Computed values

non-crystalline InGaZnO<sub>4</sub> formed by cooling at 3 kelvin per picosecond, In atom (bonded to 5 O; to 4 O without the defect; 2.88 Å from the defect) at interstitial H (charge -1; as H on metal; nearest metals In at 1.8 Å, Ga at 2.7 Å, Zn at 2.9 Å, Ga at 2.9 Å and In at 2.9 Å) by r²SCAN (remark: not checked against measurements; a learned potential made the glass; usually not the lowest form at this charge; includes a lasting rearrangement of the glass; without the cell's charged background, about 0.2 eV higher per unit of positive charge; with the core hole its sign may differ) -> ΔE<sub>B</sub>(In 1s, initial state) with respect to the pristine-film In average 0.14 eV, defect-induced initial-state shift in the In 1s binding energy of the same atom -0.29 eV
amorphous In-Ga-Zn oxide (In:Ga:Zn = 2:1:1), In atom (bonded to 6 O; 2.46 Å from the defect) at an O vacancy (charge +2; the missing O was bonded to 3 In; nearest metals In at 2.2 Å, In at 2.5 Å, Ga at 2.7 Å, Zn at 2.7 Å and Zn at 2.8 Å) by r²SCAN (remark: not checked against measurements; a learned potential made the glass; includes a lasting rearrangement of the glass; without the cell's charged background, about 0.2 eV higher per unit of positive charge; with the core hole its sign may differ) -> ΔE<sub>B</sub>(In 1s, initial state) with respect to the pristine-film In average 0.78 eV, defect-induced initial-state shift in the In 1s binding energy of the same atom 0.62 eV
amorphous indium-gallium oxide (1:2 In:Ga), In atom (bonded to 6 O; 3.80 Å from the defect) at an O vacancy (charge 0; the missing O was bonded to 1 In and 2 Ga; nearest metals Ga at 1.4 Å, Ga at 2.0 Å, In at 2.1 Å, Ga at 3.4 Å and Ga at 3.4 Å) by r²SCAN (remark: not checked against measurements; a learned potential made the glass; with the core hole its sign may differ) -> ΔE<sub>B</sub>(In 1s, initial state) with respect to the pristine-film In average -0.22 eV, defect-induced initial-state shift in the In 1s binding energy of the same atom -0.03 eV
In<sub>2</sub>O<sub>3</sub> in the amorphous phase, In atom (bonded to 6 O; 3.62 Å from the defect) at interstitial H (charge +1; as a hydroxyl; nearest metals In at 2.6 Å, In at 2.6 Å, In at 2.6 Å, In at 3.1 Å and In at 3.5 Å) by r²SCAN (remark: not checked against measurements; a learned potential made the glass; without the cell's charged background, about 0.2 eV higher per unit of positive charge; with the core hole its sign may differ) -> ΔE<sub>B</sub>(In 1s, initial state) with respect to the pristine-film In average -0.06 eV, defect-induced initial-state shift in the In 1s binding energy of the same atom 0.01 eV
amorphous In-Ga-Zn oxide (In:Ga:Zn = 4:2:3), In atom (bonded to 5 O; 2.69 Å from the defect) at interstitial H (charge -1; as a hydroxyl; nearest metals Zn at 2.3 Å, Zn at 2.3 Å, Zn at 2.5 Å, In at 2.7 Å and In at 3.1 Å) by r²SCAN (remark: not checked against measurements; a learned potential made the glass; it may ionize in a larger cell; metals trap two of the electrons, and in HSE06 such forms are almost never as stable as charge +1; without the cell's charged background, about 0.2 eV higher per unit of positive charge; with the core hole its sign may differ) -> ΔE<sub>B</sub>(In 1s, initial state) with respect to the pristine-film In average 0.15 eV, defect-induced initial-state shift in the In 1s binding energy of the same atom 0.19 eV
amorphous indium-zinc oxide (1:1 In:Zn), In atom (bonded to 4 O; to 5 O without the defect; 2.71 Å from the defect) at an O vacancy (charge +2; the missing O was bonded to 4 In; nearest metals In at 1.8 Å, In at 2.3 Å, In at 2.7 Å, In at 2.7 Å and In at 3.4 Å) by r²SCAN (remark: not checked against measurements; a learned potential made the glass; the structure isn't a minimum in HSE06; includes a lasting rearrangement of the glass; without the cell's charged background, about 0.2 eV higher per unit of positive charge; with the core hole its sign may differ) -> ΔE<sub>B</sub>(In 1s, initial state) with respect to the pristine-film In average 0.34 eV, defect-induced initial-state shift in the In 1s binding energy of the same atom -0.17 eV
a-InGaZnO (In:Ga:Zn = 5:1:3), In atom (bonded to 5 O; 3.46 Å from the defect) at an O vacancy holding two H (charge 0; as two H on metals; the missing O was bonded to 3 In and 1 Zn; nearest metals In at 2.0 Å, In at 2.5 Å, Zn at 2.5 Å, In at 2.7 Å and In at 2.8 Å) by r²SCAN (remark: not checked against measurements; a learned potential made the glass; includes a lasting rearrangement of the glass; with the core hole its sign may differ) -> ΔE<sub>B</sub>(In 1s, initial state) with respect to the pristine-film In average -0.28 eV, defect-induced initial-state shift in the In 1s binding energy of the same atom 0.09 eV
a-InGaZnO (In:Ga:Zn = 3:1:1), In atom (bonded to 6 O; 3.50 Å from the defect) at an O vacancy (charge 0; the missing O was bonded to 3 In and 1 Ga; nearest metals Ga at 1.6 Å, In at 1.8 Å, In at 2.4 Å, In at 2.7 Å and In at 3.4 Å) by r²SCAN (remark: not checked against measurements; a learned potential made the glass; with the core hole its sign may differ) -> ΔE<sub>B</sub>(In 1s, initial state) with respect to the pristine-film In average 0.03 eV, defect-induced initial-state shift in the In 1s binding energy of the same atom 0.06 eV
a-InGaZnO (In:Ga:Zn = 5:1:6), In atom (bonded to 5 O and 1 H; to 5 O without the defect; 2.02 Å from the defect) at an O vacancy holding two H (charge 0; as two H on metals; the missing O was bonded to 3 In; nearest metals In at 2.0 Å, In at 2.4 Å, In at 2.5 Å, In at 2.6 Å and In at 3.1 Å) by r²SCAN (remark: not checked against measurements; a learned potential made the glass; includes a lasting rearrangement of the glass; with the core hole its sign may differ) -> ΔE<sub>B</sub>(In 1s, initial state) with respect to the pristine-film In average -0.17 eV, defect-induced initial-state shift in the In 1s binding energy of the same atom -0.27 eV
a-InGaZnO (In:Ga:Zn = 4:1:1), In atom (bonded to 5 O; 3.91 Å from the defect) at an O vacancy holding two H (charge +2; as one H on metal and a hydroxyl; the missing O was bonded to 3 In and 1 Zn; nearest metals Zn at 1.9 Å, In at 2.1 Å, In at 2.2 Å, In at 2.4 Å and In at 3.6 Å) by r²SCAN (remark: not checked against measurements; a learned potential made the glass; without the cell's charged background, about 0.2 eV higher per unit of positive charge; with the core hole its sign may differ) -> ΔE<sub>B</sub>(In 1s, initial state) with respect to the pristine-film In average 0.32 eV, defect-induced initial-state shift in the In 1s binding energy of the same atom -0.01 eV
amorphous indium-zinc oxide (1:2 In:Zn), In atom (bonded to 4 O and 1 H; to 5 O without the defect; 1.89 Å from the defect) at an O vacancy holding two H (charge +2; as one H on metal and a hydroxyl; the missing O was bonded to 2 In and 2 Zn; nearest metals Zn at 1.9 Å, In at 2.0 Å, In at 2.3 Å, Zn at 3.0 Å and Zn at 3.5 Å) by r²SCAN (remark: not checked against measurements; a learned potential made the glass; without the cell's charged background, about 0.2 eV higher per unit of positive charge; with the core hole its sign may differ) -> ΔE<sub>B</sub>(In 1s, initial state) with respect to the pristine-film In average 0.38 eV, defect-induced initial-state shift in the In 1s binding energy of the same atom 0.68 eV
amorphous In-Ga-Zn oxide (In:Ga:Zn = 1:3:2), In atom (bonded to 6 O; to 5 O without the defect; 2.30 Å from the defect) at an O vacancy (charge +2; the missing O was bonded to 2 In, 1 Ga and 1 Zn; nearest metals Ga at 2.1 Å, In at 2.3 Å, Zn at 2.5 Å, In at 2.7 Å and Ga at 3.6 Å) by r²SCAN (remark: not checked against measurements; a learned potential made the glass; includes a lasting rearrangement of the glass; without the cell's charged background, about 0.2 eV higher per unit of positive charge; with the core hole its sign may differ) -> ΔE<sub>B</sub>(In 1s, initial state) with respect to the pristine-film In average 0.08 eV, defect-induced initial-state shift in the In 1s binding energy of the same atom -0.24 eV
a-InGaZnO (In:Ga:Zn = 10:1:1), In atom (bonded to 5 O; to 6 O without the defect; 2.36 Å from the defect) at an O vacancy (charge +2; the missing O was bonded to 3 In and 1 Zn; nearest metals Zn at 2.3 Å, In at 2.3 Å, In at 2.4 Å, In at 2.7 Å and Zn at 3.1 Å) by r²SCAN (remark: not checked against measurements; a learned potential made the glass; without the cell's charged background, about 0.2 eV higher per unit of positive charge; with the core hole its sign may differ) -> ΔE<sub>B</sub>(In 1s, initial state) with respect to the pristine-film In average 0.87 eV, defect-induced initial-state shift in the In 1s binding energy of the same atom 0.69 eV
amorphous indium-zinc oxide (5:1 In:Zn), In atom (bonded to 5 O; 3.27 Å from the defect) at interstitial H (charge +1; as a hydroxyl; nearest metals In at 2.5 Å, In at 2.6 Å, In at 2.7 Å, In at 2.9 Å and In at 3.0 Å) by r²SCAN (remark: not checked against measurements; a learned potential made the glass; without the cell's charged background, about 0.2 eV higher per unit of positive charge; with the core hole its sign may differ) -> ΔE<sub>B</sub>(In 1s, initial state) with respect to the pristine-film In average 0.25 eV, defect-induced initial-state shift in the In 1s binding energy of the same atom 0.01 eV
amorphous In-Ga oxide (In:Ga = 2:1), In atom (bonded to 5 O; 3.60 Å from the defect) at an O vacancy (charge 0; the missing O was bonded to 1 In and 2 Ga; nearest metals Ga at 2.0 Å, In at 2.1 Å, Ga at 2.3 Å, In at 2.4 Å and In at 3.2 Å) by r²SCAN (remark: not checked against measurements; a learned potential made the glass; with the core hole its sign may differ) -> ΔE<sub>B</sub>(In 1s, initial state) with respect to the pristine-film In average -0.13 eV, defect-induced initial-state shift in the In 1s binding energy of the same atom 0.02 eV
amorphous indium-gallium oxide (3:1 In:Ga), In atom (bonded to 5 O; 2.63 Å from the defect) at an O vacancy (charge +2; the missing O was bonded to 3 In; nearest metals In at 2.3 Å, In at 2.5 Å, In at 2.6 Å, In at 2.6 Å and Ga at 3.5 Å) by r²SCAN (remark: not checked against measurements; a learned potential made the glass; without the cell's charged background, about 0.2 eV higher per unit of positive charge; with the core hole its sign may differ) -> ΔE<sub>B</sub>(In 1s, initial state) with respect to the pristine-film In average 0.33 eV, defect-induced initial-state shift in the In 1s binding energy of the same atom 0.20 eV
amorphous indium-gallium oxide (1:1 In:Ga), In atom (bonded to 6 O; to 5 O without the defect; 2.66 Å from the defect) at interstitial H (charge -1; as H on metal; nearest metals Ga at 1.7 Å, In at 2.0 Å, In at 2.7 Å, Ga at 3.0 Å and In at 3.6 Å) by r²SCAN (remark: not checked against measurements; a learned potential made the glass; usually not the lowest form at this charge; without the cell's charged background, about 0.2 eV higher per unit of positive charge; with the core hole its sign may differ) -> ΔE<sub>B</sub>(In 1s, initial state) with respect to the pristine-film In average -0.08 eV, defect-induced initial-state shift in the In 1s binding energy of the same atom 0.01 eV
a-InGaZnO (In:Ga:Zn = 2:1:2), In atom (bonded to 6 O; to 5 O without the defect; 3.90 Å from the defect) at an O vacancy holding two H (charge 0; as two H on metals; the missing O was bonded to 2 In, 1 Ga and 1 Zn; nearest metals Zn at 1.9 Å, In at 2.2 Å, Ga at 2.3 Å, In at 2.6 Å and Zn at 3.1 Å) by r²SCAN (remark: not checked against measurements; a learned potential made the glass; includes a lasting rearrangement of the glass; with the core hole its sign may differ) -> ΔE<sub>B</sub>(In 1s, initial state) with respect to the pristine-film In average -0.23 eV, defect-induced initial-state shift in the In 1s binding energy of the same atom -0.32 eV
amorphous indium-zinc oxide (2:1 In:Zn), In atom (bonded to 5 O; 3.90 Å from the defect) at interstitial H (charge +1; as a hydroxyl; nearest metals Zn at 2.3 Å, In at 2.6 Å, In at 2.7 Å, In at 2.8 Å and In at 2.8 Å) by r²SCAN (remark: not checked against measurements; a learned potential made the glass; without the cell's charged background, about 0.2 eV higher per unit of positive charge; with the core hole its sign may differ) -> ΔE<sub>B</sub>(In 1s, initial state) with respect to the pristine-film In average 0.00 eV, defect-induced initial-state shift in the In 1s binding energy of the same atom 0.13 eV